[r²SCAN molecular dynamics] Si(100)-2×1 fully covered by Br-Si-Si-Br dimers, one impact of a neutral 25 eV Ar atom, incident along the normal, aimed at a point 0.1 Å from the highest Si atom, on a line that passes 0.77 Å from Br 2.1 Å above the top and 0.10 Å from Si at the top, slab at 0 K, depths below the host's highest atom, negative above it (remark: one trajectory, not a mean): kinetic energy of the projectile at t = 39.3 fs = 8.07 eV, kinetic energy of the projectile at t = 50.3 fs = 4.91 eV, kinetic energy of the projectile at t = 67 fs = 4.07 eV, kinetic energy of the projectile at t = 81.9 fs = 4.69 eV, kinetic energy of the projectile at t = 95.2 fs = 4.72 eV, kinetic energy of the projectile at t = 108.8 fs = 4.71 eV
[r²SCAN molecular dynamics] W(110) without adsorbates, one impact of a neutral 25 eV Ar atom, 0° off normal, aimed 0.1 Å from the center of the most open top-layer hollow, initial line of flight 1.57 and 1.73 Å from two top W atoms, T_sub = 0 K, depth w.r.t. the uppermost host atom (+ below, − above) (remark: one trajectory, not a mean): kinetic energy of the projectile at t = 1.2 fs = 25.02 eV, kinetic energy of the projectile at t = 7.1 fs = 24.92 eV, kinetic energy of the projectile at t = 13 fs = 24.48 eV, kinetic energy of the projectile at t = 19.1 fs = 23.08 eV, kinetic energy of the projectile at t = 25.4 fs = 19.29 eV, kinetic energy of the projectile at t = 33 fs = 8.80 eV
[r²SCAN molecular dynamics] rearranged form of amorphous SiO2 with F, one impact of a neutral 35 eV Ar atom, incident along the normal, on a line that passes 0.56 Å from F 1.4 Å below the top and 0.92 Å from Si 2.3 Å below the top, slab at 0 K, at the moment of the greatest force on the projectile (remark: the total energy wasn't well conserved; one trajectory, not a mean; a learned potential made the glass): projectile kinetic energy = 17.79 eV
[r²SCAN molecular dynamics] fluorinated m-HfO2(-111) (18.3 F/nm²), one impact of a neutral 25 eV H atom, incidence ⊥ surface, F 1.14 Å off the incident axis at height 1.0 Å, Hf 1.30 Å off it at depth 0.5 Å, slab T = 0 K, depth from the top host atom (+ below, − above) (remark: one trajectory, not a mean): kinetic energy of the projectile at t = 42.8 fs = 20.54 eV
[r²SCAN molecular dynamics] Pt(111) without adsorbates, one impact of a neutral 6.8 eV Xe atom, incident axis tilted 45° from the surface normal, two top-layer Pt atoms 0.97 and 1.34 Å off axis, slab T = 0 K, depth from the top host atom (+ below, − above) (remark: one trajectory, not a mean): kinetic energy of the projectile at t = 129 fs = 3.16 eV, kinetic energy of the projectile at t = 135 fs = 2.86 eV, kinetic energy of the projectile at t = 193 fs = 3.85 eV, kinetic energy of the projectile at t = 246.9 fs = 3.99 eV, kinetic energy of the projectile at t = 273.8 fs = 3.96 eV, kinetic energy of the projectile at t = 327.9 fs = 3.89 eV
[r²SCAN molecular dynamics] (0001) plane of graphite, one impact of a neutral 5 eV Ar atom, target at 0 K, bombarded at 60° to the normal, line of incidence 1.80 and 0.95 Å from two C atoms in the top surface plane, when the incident particle experiences the largest force (remark: the total energy wasn't well conserved; one trajectory, not a mean): projectile kinetic energy = 3.93 eV